Calculated properties

CrMo7 [R-3m], copper substituting for chromium, 1 in 4 / SevenNet-l3i5 (machine-learned potential) / substitution energy E_sub: 1.05 eV